formula; case; method; remark; result
gas-phase abstraction Pt(CH3)2(cod) + CH3 → Pt(CH2)(CH3)(cod) + CH4; cod: 1,5-cyclooctadiene; ωB97M-V//ωB97X-D3(BJ); this method missed its lab check on activation energies; H(TS) − H(separated reactants) at 298 K on the doublet (S = 1/2) surface 43.2 kJ/mol
gas-phase reaction SnH3(CF3) → SnH2 + CHF3; -; CCSD(T)//PBE0-D3(BJ); not checked against measurements; ΔH^‡(298 K), single step 220.3 kJ/mol
the gas-phase reaction MoF6 + H2 → MoHF5 + HF; -; ωB97M-V//PBE0-D3(BJ); not checked against measurements; "H_TS − ΣH(separated reactants) at 298 K, one step 168.8 kJ/mol; apparent Gibbs free energy barrier of the single step at 298 K and 1 bar, relative to infinitely separated reactants 199 kJ/mol; apparent Gibbs free energy barrier of the single step at 500 K and 1 bar, relative to infinitely separated reactants 221 kJ/mol; apparent Gibbs free energy barrier of the single step at 700 K and 1 bar, relative to infinitely separated reactants 244 kJ/mol"
gas-phase protolysis Rh(EtCp)(CO)2 + HI → RhI(CO)2 + EtCpH; EtCpH: 1-ethylcyclopentadiene; ωB97M-V//ωB97X-D3(BJ); this method missed its lab check on activation energies; 298 K activation enthalpy for the singlet channel measured from the separated-reactant asymptote 76.4 kJ/mol
gas-phase reaction Al(CH3)3 + SiH(OSiH3)3 → AlH(CH3)2 + Si(CH3)(OSiH3)3; "second reactant: a molecular model of a hydride; surface modeled: silica"; PBE0-D3(BJ)//ωB97X-D3(BJ); not checked against measurements; 298 K activation enthalpy for the singlet channel measured from the separated-reactant asymptote 59.4 kJ/mol
gas-phase reaction Ti(OiPr)4 → TiH(OiPr)3 + Me2CO; -; r²SCAN-D4//PBE0-D3(BJ); "not checked against measurements; the saddle lies below the separated products"; ΔH^‡(298 K), single step 187.9 kJ/mol
gas-phase reaction Ti(iPr)4 → TiH(iPr)3 + propene; -; ωB97M(2)//PBE0-D3(BJ); "not checked against measurements; the saddle lies below the separated products"; ΔH^‡(298 K), single step 114.4 kJ/mol
gas-phase reaction GeMe3(nBu) → GeHMe3 + C4H8; C4H8: 1-butene; CCSD(T)//PBE0-D3(BJ); not checked against measurements; ΔH^‡(298 K), single step 381.7 kJ/mol
the gas-phase reaction Al(CH3CH(CH2)CH3)Cl2 → Al(CH3)Cl2 + CH3CHCH2; -; rev-vdW-DF2//PBE0-D3(BJ); the same calculation in ωB97M-V missed its lab check on main-group barriers; ΔH‡_298 (single step) 131.7 kJ/mol
the gas-phase reaction SbH2(SH) → SbH + H2S; -; r²SCAN-D4//PBE0-D3(BJ); "not checked against measurements; the products need a change of spin"; ΔH^‡(298 K), single step 163.0 kJ/mol
gas-phase reaction Zr(tBu)(NMe2)3 → ZrH(NMe2)3 + Me2C=CH2; -; ωB97M-V//PBE0-D3(BJ); not checked against measurements; "ΔH^‡(298 K), single step 127.9 kJ/mol; ΔG‡ (298 K, 1 bar), one step 129 kJ/mol; ΔG‡ (500 K, 1 bar), one step 129 kJ/mol; ΔG‡ (700 K, 1 bar), one step 130 kJ/mol"
gas-phase reaction IrCl(CO)2 + H2 → IrH(CO)2 + HCl; -; ωB97M-V//PBE0-D3(BJ); "not checked against measurements; the saddle lies below the separated products; oxidative addition wasn't searched"; "H_TS − ΣH(separated reactants) at 298 K, one step 33.1 kJ/mol; apparent Gibbs free energy barrier of the single step at 298 K and 1 bar, relative to infinitely separated reactants 65 kJ/mol; apparent Gibbs free energy barrier of the single step at 500 K and 1 bar, relative to infinitely separated reactants 87 kJ/mol; apparent Gibbs free energy barrier of the single step at 700 K and 1 bar, relative to infinitely separated reactants 110 kJ/mol"
oxo-transfer reaction MoO₂Cl₂ + CO → MoOCl₂ + CO₂ in the gas phase; -; CCSD(T)//ωB97X-D3(BJ); "the same calculation in ωB97M-V missed its lab check on activation energies; its basis overbinds saddles with such heavy atoms, so the barrier is probably too low"; 298 K activation enthalpy for the singlet channel measured from the separated-reactant asymptote 136.8 kJ/mol
gas-phase reaction Al(N(CH3)2)2(CH3O) → AlH(N(CH3)2)2 + HCHO; -; ωB97M-V//PBE0-D3(BJ); "this method missed its lab check on main-group barriers; the saddle lies below the separated products"; ΔH‡_298 (single step) 206.4 kJ/mol
gas-phase reaction GaH2(NH2) → GaH + NH3; -; PBE0-D3(BJ); not checked against measurements; "ΔH^‡(298 K), single step 250.2 kJ/mol; single-step entropy of activation, ΔS‡, at 298 K and 1 bar 10 J/(mol K)"
gas-phase reaction C6H5NH2 + cyclo[OSiH2OSiH2OSiH2] → C6H5NHSiH2OSiH2OSiH2OH; "second reactant: a molecular model of a siloxane ring of three Si; surface modeled: silica"; ωB97M-V//ωB97X-D3(BJ); not checked against measurements; 298 K activation enthalpy for the singlet channel measured from the separated-reactant asymptote 114.4 kJ/mol